crystal  space group  system  theory  result
Ba3SrMo4O16  P1  -  DFT (r2SCAN)  calculated widest gap near the Fermi level 4.407 eV; calculated gap between filled and empty levels 4.407 eV
InGaSe2  R3m  -  DFT-LDA  bulk modulus 31 GPa
RbNaBeF4  P6_3  -  HSE06@PBE  calculated band gap 8.42 eV
WTi3C4  R-3m  Hf_Ti center (site 2 of 2), 1 of 12 replaced  DFT (PBE)  lattice constant a 3.081 Å; lattice constant c 30.33 Å; mean distance from the doped site to its 6 nearest neighbours 2.233 Å; change in volume per atom 1.496 %
SnGeSi2O8  C2  -  DFT (r2SCAN)  mean distance from Ge to its 4 nearest neighbours 1.738 Å; mean distance from Sn to its 4 nearest neighbours 1.941 Å
Heusler FeCo2Ge  Fm-3m  (110) surface, 4.0 Å film  PET-OMat-S (machine-learned potential)  surface energy 1.64 J/m²
TiZrS3Se  P3m1  Lu substituting for Zr, 1 in 4  DFT-LDA  calculated gap between filled and empty levels 0.000 eV
Zn5SSe2Te2  R3m  -  Stillinger-Weber (force field)  shear modulus (Hill average) 34.97 GPa; Young's modulus (Hill average) 92.44 GPa; elastic constant C11 154.7 GPa; elastic constant C12 72.78 GPa; elastic constant C13 53.43 GPa; elastic constant C33 120.1 GPa